[HSE06 on r2SCAN geometries] amorphous In-Ga-Zn-O (In:Ga:Zn = 1:3:2), O atom (bonded to 2 Ga and 1 Zn; 1.96 Å from the defect) at interstitial H (charge -1; as a hydroxyl; nearest metals Zn at 2.6 Å, Zn at 2.7 Å, Ga at 2.7 Å, In at 2.8 Å and Ga at 2.9 Å) (remark: such values missed their lab check; a learned potential made the glass; metals trap two of the electrons, and in HSE06 such forms are almost never as stable as charge +1): oxygen-17 quadrupolar coupling C_Q = 5.33 MHz
[HSE06 on r2SCAN geometries] interstitial Mo in amorphous Hf2Si2O5N2, charge +4, Fermi level at mid-gap, mean over cells' lowest sites (remark: not checked against measurements; a learned potential made the glass): solution energy (atomic Mo reference) = -2.38 eV
[r2SCAN on HSE06 geometries] rutile tin dioxide [P42/mnm], zinc-for-tin substitution paired with a fluorine-for-oxygen substitution, charge 0, spin 1/2, about Cs symmetry, nucleus: Sn with 6 O at 2.03 to 2.09 Å, 4.8 Å from the atom with the most spin, mean of 2 alike: Voronoi spin population of the atom = 0.000 electrons
[DFT (r2SCAN)] amorphous In-Ga-Zn oxide (In:Ga:Zn = 1:4:1), O atom (bonded to 2 In and 2 Ga; 2.86 Å from the defect) at an O vacancy (charge +2; the missing O was bonded to 1 In, 1 Ga and 1 Zn; nearest metals Ga at 2.4 Å, Zn at 2.6 Å, In at 2.6 Å, Ga at 2.8 Å and Ga at 2.9 Å) (remark: not checked against measurements; a learned potential made the glass; without the cell's charged background, about 0.2 eV higher per unit of positive charge; with the core hole its sign may differ): O 1s binding energy shift without final-state effects, relative to the O average in the defect-free film = 0.47 eV, change in the atom's initial-state O 1s binding energy on introducing the defect = 0.32 eV
[rev-vdW-DF2] RhCl3 adsorbed on Si-terminated MnP-type RhSi(011) (axes b < a < c) precovered with 8.2 I per nm², 1.58 nm² cell (remark: this method missed its lab check on clean surfaces; the layer rearranges into a higher form than its reference, and a lower one may exist): surface binding energy of the adsorbate, Eb (negative if bound) = -2.78 eV
[r2SCAN+rVV10//rev-vdW-DF2] RuF5* → RuF4* + F* over Al-terminated RuAl(100) in the presence of 5.6 CH3 per nm², 1.07 nm² cell (remark: the same calculation in rev-vdW-DF2 missed its lab check on clean surfaces' barriers; the layer rearranges into a higher form than its reference, and a lower one may exist; any barrier to entering the layer is left out): TS energy vs. gas-phase reactant = -7.05 eV
[hybrid DFT (HSE06)] rhombohedral yttrium oxyfluoride [R-3m], platinum-for-yttrium substitution (remark: a further charge may be stable; the carriers may be the host's own; a charge may not be stable): highest stable charge state = 3 e
[PW6B95-D3(BJ)//ωB97X-D3(BJ)] complex of SiF2(CH2CH3)2 with Zn(C2H5)F formed when SiF3CH2CH3 and Zn(C2H5)2 exchange ligands in the gas phase, singlet (remark: not checked against measurements): H_rel (298 K, separated reactants as zero) = -5.3 kJ/mol
[binary-encounter-Bethe (BEB) theory on G0W0 levels//ωB97X-D3(BJ)] gaseous InH(OtBu), name: (tert-butoxo)hydridoindium (remark: not checked against measurements): peak position of the electron-impact ionization cross section = 76 eV
[ωB97M-V/C-PCM//B3LYP-D4] aqueous Si-F bond hydrolysis in the halogen-etched Si model cluster Si(SiH3)3-F, 4 further explicit waters, in pure water, associative path (remark: this method missed its lab check): ΔG of the reactant complex vs. separated reactants (25 °C) = 28.8 kJ/mol, ΔG for forming the first intermediate, an adduct, from the separate reactants at 25 °C = 35.9 kJ/mol, free energy of intermediate 2 (an adduct) with respect to the isolated reactants at 25 °C = 89.4 kJ/mol, Gibbs free energy change from the separated reactants to the product complex at 25 °C = 37.8 kJ/mol
[r2SCAN with semicore states] amorphous In-Ga-Zn-O (In:Ga:Zn = 1:1:2), O atom (bonded to 1 In, 1 Ga and 1 Zn at 1.85 to 2.10 Å) (the lower in coupling of 2 such), defect-free, quenched sample 7 (remark: such values missed their lab check; a learned potential made the glass): oxygen-17 quadrupolar coupling C_Q = 5.25 MHz
[DFT (PBEsol)] wurtzite-structure AlN containing 25 at.% calcium and 25 at.% tin relative to total cations, stress-free, one quasi-random Al24Ca12Sn12N48 cell, single domain (remark: not checked against measurements; the gap is narrow, which makes responses unsure): e33 = 1.62 C/m2, e31 = -0.62 C/m2, e15 = -0.39 C/m2, substrate-clamped piezoelectric coefficient (e31,f) = -1.38 C/m2
[LAK on r2SCAN geometries] amorphous oxide of Ga and Zn in the atomic ratio 1:2, Zn atom (bonded to 5 O; 3.71 Å from the defect) at an O vacancy with one H 3.8 Å away (charge -1; as H on metal; the missing O was bonded to 2 Ga and 1 Zn; the metals nearest to the vacant site are Zn at 1.7 Å, Ga at 1.8 Å, Zn at 2.1 Å, Zn at 2.4 Å and Zn at 2.8 Å) (remark: such values missed their lab check; a learned potential made the glass; metals trap two of the electrons, and in HSE06 such forms are almost never as stable as charge +1): ⁶⁷Zn quadrupole coupling constant (C_Q) = -20.2 MHz
[binary-encounter-Bethe (BEB) theory on G0W0 levels//ωB97X-D3(BJ)] gaseous Zn(tBu), name: (tert-butyl)zinc (remark: not checked against measurements): total electron-impact ionization cross section at 50 eV = 14.6 Å², total electron-impact ionization cross section at 70 eV = 15.3 Å², total electron-impact ionization cross section at 100 eV = 14.9 Å², total electron-impact ionization cross section at 200 eV = 12.2 Å², total electron-impact ionization cross section at 500 eV = 7.48 Å², total electron-impact ionization cross section at 1000 eV = 4.67 Å²
[PBE0-D3(BJ)/SMD//B3LYP-D4] the aqueous cleavage of the Si-Si bond of SiH3-SiH3 (a cluster model of silicon) by F⁻, 6 further explicit waters, etchant at 1 mol/L, associative path (remark: this method missed its lab check; rough, as its top isn't a saddle): activation free energy at 25 °C (largest rise from the reactants or any earlier minimum) = 93.3 kJ/mol, decadic logarithm of the Eyring–Polanyi rate per bond in s⁻¹ at 25 °C with etchant at 1 mol dm⁻³ = -3.5
[DFT (PBEsol)] Mg/Zr co-substituted wurtzite-type AlN with cation fractions x_Mg = 12.5% and x_Zr = 12.5% and the dopants segregated into completely filled [0001] columns, stress-free, Al36Mg6Zr6N48 cell, uniform polarization reversal through the layered hexagonal structure (remark: the same calculation in r2SCAN+rVV10 missed its lab check; real films switch at far lower fields): forward-switching intrinsic Ec, from the steepest gradient of the energy–polarization path = 18.1 MV/cm, intrinsic coercive field from the maximum slope of the switching path, backward = 17.5 MV/cm